r2SCAN+rVV10 run on polar o-phase ZrO₂ (Pca2_1) doped with Sc on 6.25% of cation sites, with 1.56% of the O sites vacant for charge compensation and a further 3.12% vacant uncompensated, unstressed, one Zr₃₀Sc₂O₆₁ special quasi-random structure, single-domain, long axis labelled 1, positive 3 along the polarization relative to the fluorite parent phase (remark: not checked against measurements) finished: C44 = 79 GPa, C55 = 79 GPa, C66 = 109 GPa
r²SCAN run on Cl on O's site in amorphous In-Ga oxide (In:Ga = 2:1), mean over sites (remark: a learned potential made the glass; not checked against measurements; only 4 of 8 sites gave a value; the sites that gave a value needn't be typical) finished: O vacancy filling energy relative to ½Cl₂ (q = 0 empty, q = +1 filled, E_F at the CBM, negative if exothermic) = -2.21 eV, O vacancy filling energy relative to ½Cl₂ (q = +2 empty, q = +1 filled, E_F at the CBM, negative if exothermic) = -1.10 eV
r2SCAN+rVV10//rev-vdW-DF2 run on reaction Ni(EtCp)2* → Ni(EtCp)* + (EtCp)* on Al/Ni-terminated NiAl(110) (remark: this method puts whole depositions too far uphill) finished: ΔE_r (each adsorbed species calculated separately) = -1.71 eV
DD-PBE0 run on N_O defect in a-Ga-Zn-O (Ga/Zn = 5/1), Ga–O bond distances of 1.87, 1.93 and 1.95 Å at this oxygen site before the defect is introduced (remark: a learned potential made the glass; not checked against measurements, and a related check on crystals missed; a single hole may be bound too weakly; one site in one model) finished: effective Hubbard correlation energy U of the defect = 0.11 eV
RPBE ΔSCF on r2SCAN+rVV10 geometries run on clean NiSi(010) slab (Miller indices referred to the Pnma cell with b shortest), Cl atom (bonded to S, and to Ni of the surface; one of 2 alike) of intact adsorbed SOCl2, adsorption density 0.89 nm⁻² (remark: not checked against measurements; the thin slab distorts; the surface is metastable, as it has a lower form; at best metastable, as a reacted form is lower) finished: chemical shift of the chlorine 2p3/2 binding energy relative to chlorine bonded to sulfur in SOCl₂ vapour, corrected by adding the work function of the adsorbate-free surface = -3.66 eV
r2SCAN-D4//PBE0-D3(BJ) run on gas-phase reaction CH3OH → CH2OH + H (remark: not checked against measurements) finished: ΔH_r(T = 298 K) = 379.6 kJ/mol
rev-vdW-DF2 run on a 5-layer stack of WS2 in AbA BcB AbA BcB CaC stacking, sites lettered from the bottom, anions in capitals (remark: not checked against measurements) finished: lattice constant a (taken from the isolated layer and kept fixed) = 3.170 Å, interlayer binding energy E_b per interface = 22.54 meV/Å², electrostatic potential difference (vacuum above minus vacuum below) = -122.1 mV, 2D sheet polarization normal to the plane (positive toward the top) = -1.081 pC/m
r2SCAN+rVV10 on rescaled rev-vdW-DF2 geometries run on single Hf-for-Si substitution in the terminating Si plane of IrSi(011), b < a < c setting (remark: the same calculation in rev-vdW-DF2 missed its lab check on pure metals; reference state: a whole plane shifted sideways, so it may depend on the slab's size) finished: segregation energy E_seg with respect to the same type of site at a depth of 4.5 Å (negative if this site is favoured) = -0.41 eV
r²SCAN run on amorphous In-Ga mixed oxide with a molar In-to-Ga ratio of 1:1, Ga atom (neighbours O at 1.84, 1.88, 1.90 and 2.08 Å; nearest metal Ga at 2.85 Å; 2.0 Å from the defect) at an O vacancy (charge +1; the missing O was bonded to 1 In and 2 Ga; nearest metals Ga at 1.7 Å, Ga at 2.0 Å, In at 2.3 Å, In at 3.5 Å and In at 3.5 Å) (remark: a learned potential made the glass; this form is never the stable one in HSE06) finished: integrated s spin density within the atom's PAW sphere = 0.041 electrons, p component of the local spin magnetization in the PAW sphere = 0.047 electrons, d contribution to the atomic spin moment inside the PAW sphere = 0.011 electrons
RPBE//r2SCAN+rVV10 run on bare Co(0001) slab, reaction C4H9S* → C4H9* + S* at a full inhibitor layer of butanethiol (bound by BuSH → C4H9S* + ½ H2; 6.1 per nm²), surface cell area 1.47 nm² (remark: r2SCAN+rVV10 missed its lab check on layers' densities and losses; other bonds change too; the products may lie far above their lowest places) finished: energy of reaction to the adsorbed products = 1.07 eV
LAK on r2SCAN geometries run on amorphous In-Zn mixed oxide with a molar In-to-Zn ratio of 1:2, O atom (neighbours Zn at 2.02 Å (which has 4 O), Zn at 2.06 Å (4 O), Zn at 2.09 Å (4 O), In at 2.12 Å (5 O); 2.34 Å from the defect) at an O vacancy (charge +2; the missing O was bonded to 3 In and 2 Zn; nearest metals Zn at 2.2 Å, In at 2.4 Å, In at 2.4 Å, Zn at 2.4 Å and In at 2.6 Å) (remark: such values missed their lab check; a learned potential made the glass) finished: C_Q(¹⁷O) = 3.30 MHz, η_Q = 0.59
B2GP-PLYP-D3(BJ)//ωB97X-D3(BJ) run on gas-phase DEA reaction FeCl₂(CO)₄ + e⁻ → FeCl(CO)₄⁻ + Cl (remark: not checked against measurements; the double hybrid and the other functionals disagree) finished: thermodynamic threshold energy at 0 K = -2.14 eV
r2SCAN ΔSCF on r2SCAN+rVV10 geometries run on O-terminated TiN(111) (1 ML of O on the sites of the next N layer, with H on one third of the O atoms), Cl atom (bonded to Ti of the surface; accepting an H bond from O; one of 2 alike) of reacted Cl2 (split into 2 × Cl (on Ti)), adsorption density 1.08 nm⁻² (remark: its lab check passed, but had no case like this; an idealized termination; other products may be lower) finished: Cl 2p3/2 core-level binding energy relative to E_F (calibrated against one experimental peak) = 198.55 eV
r2SCAN+rVV10 run on Cl/Si(100)-(2×1) (1 ML, one Cl per dimer atom), O atom (in Cl2MoO2; bonded to Mo, and to Si of the surface) of reacted MoO2Cl2 (turned into Cl3MoO2 (with Cl from the slab, on Si)), adsorption density 0.85 nm⁻² (remark: other products may be lower) finished: length of the O–Mo bond = 1.87 Å, length of the O-Si bond to the substrate = 1.65 Å, height h above the top non-H atom of the adsorbate-free slab = -0.3 Å
a mean-field microkinetic model on RPBE//rev-vdW-DF2 (worse than guessing on published processes) run on thermal ALD of iridium on Ir(111) with IrH(PF₃)₄ as the precursor, followed by O₂ and then CH₃OH, doses: 10 Pa for 2 s then 100 Pa for 10 s then 100 Pa for 10 s, with 5 s purges (remark: this model missed its lab check; etching; that may be false, as this functional puts deposition too far uphill; etching may be this functional's error) finished: net number of Ir atoms deposited per unit area per cycle at 100 °C = -40 atoms/nm², net number of Ir atoms deposited per unit area per cycle at 200 °C = -1300 atoms/nm², net number of Ir atoms deposited per unit area per cycle at 300 °C = -12000 atoms/nm², net number of Ir atoms deposited per unit area per cycle at 400 °C = -49000 atoms/nm²
r2SCAN ΔSCF on r2SCAN+rVV10 geometries run on pristine surface of amorphous Al₂O₃, surface Al atom (bonded to 4 O, and to C of the adsorbate; 0.9 Å below the adsorbate-free surface's top heavy atom) beside reacted AlMe3 (split into C2H6Al (on Al and O) and CH3 (on Al)), adsorption density 0.90 nm⁻² (remark: its lab check passed, but had no case like this; one small patch, and a learned potential made the glass; its calibration, in a metal, may not carry over; other products may be lower) finished: BE(Al 2p3/2) relative to E_vac of the surface prior to adsorption (single-line experimental calibration) = 79.62 eV